free-standing (001) slab of tetragonal (P42/nmc) ZrO2 with 6 cation layers, indexed using lattice parameters 3.6, 3.6 and 5.2 Å, applied biaxial strain of +3%, nothing adsorbed, symmetry-restricted geometry
functional: r2SCAN+rVV10
remark: not checked against measurements; keeps its phase only while its symmetry is held; the k-mesh can miss a band edge
ionisation energy (mean of both faces): 7.22 eV
electron affinity (mean of both faces): 3.63 eV
theoretical band gap (counting any surface states): 3.6 eV

polar o-phase (Pca21) HfO2 (110) film with 6 layers of metal ions and vacuum on both sides, uncapped clean surfaces, c-axis polar
functional: HSE06 on r2SCAN+rVV10 geometries
remark: this method missed its lab check; the k-mesh can miss a band edge
ionisation energy (from the bulk band edge, mean of both faces): 6.93 eV

free-standing (001) slab of tetragonal (P42/nmc) Hf0.5Zr0.5O2 with 4 cation layers, indices defined for lattice constants 3.6, 3.6, 5.2 Å, hafnium and zirconium occupying alternate planes, double-sided adsorption with 2 H2O per side in a 26 Å² cell
functional: HSE06 on r2SCAN+rVV10 geometries
remark: not checked against measurements; it may have no barrier to the lower form; sensitive to the arrangement of H; only metastable; the k-mesh can miss a band edge
ionisation energy (face with the higher vacuum level): 6.46 eV
ionisation energy (face with the lower vacuum level): 5.87 eV
electron affinity (face with the higher vacuum level): 1.26 eV
electron affinity (face with the lower vacuum level): 0.67 eV
theoretical band gap (counting any surface states): 5.2 eV